First-principles data

Within r2SCAN meta-GGA, Ge_Sb in InGa₃P₃Sb (Pmm2, no. 25) (1 in 4) is found to have a calculated highest occupied to lowest unoccupied eigenvalue gap of 0.000 eV.

Pd_Pb in PbO₂ (Pnma, no. 62) (1 in 8) was studied in DFT-LDA (remark: doubtful: the average over energy may be far from the value at the Fermi level itself, and can even change the other way), where its electronic density of states near the Fermi level (within about 0.4 eV) equals 0.325 states/eV per atom.

Within SevenNet-0 (machine-learned potential), a neutral Zr-on-Al antisite in L12 ZrAl3 (Pm-3m) (32-atom cell, Al-rich) is found to have a formation energy of 2.7 eV.

Within DFT-LDA, V_Sb⁰ in Sn₂Sb₂Se₅ (P3̄m1, no. 164) (36-atom cell, from the pure elements) (remark: doubtful: it includes the strain energy of another functional's geometry) is found to have a formation energy of 1.7 eV.

Within DFT (PBEsol), CoPt₅ (P4/mmm, no. 123) is found to have a formation energy from the elements of 0.0 eV/atom.

Within r2SCAN meta-GGA, the (001) surface of Zr₂N (I4₁/amd, no. 141) (11.9 Å film) is found to have a work function Φ of 3.2 eV.

The (100) surface of Tc₂P₃ (C2/m, no. 12) (5.1 Å film) was studied in HSE06 hybrid DFT, where its calculated band-gap energy equals 0.0 eV.

Within HSE06 hybrid DFT, the (010) surface of InGa₃AlSb₅ (Cm, no. 8) (6.6 Å film) is found to have an ionisation energy of 5.0 eV.

Within HSE06 hybrid DFT, Lu_Ru in B2 RuAl (Pm3̄m, no. 221) (1 in 16) is found to have an electronic density of states near the Fermi level (within about 0.4 eV) of 0.489 states/eV per atom.

Within DFT (PBEsol), the (010) surface of Ag₂CuAl₄ (Imm2, no. 44) (7.7 Å film) (remark: doubtful: the cells may differ in a second way, such as a distortion that only some of them made, so their differences needn't come from the stated change) is found to have a surface energy γ of 1.1 J m-2.

Within MACE-MPA-0+D3(BJ) (machine-learned potential), Y substituting for La (8-fold site) in La2SiO5 (P21/c) (1 in 8) is found to have a substitutional energy of 0.3 eV.

The (100) surface of Mg₂LaPt₂ (I4/mmm, no. 139) (4.1 Å film) was studied in DFT-LDA, where its work function Φ equals 3.6 eV.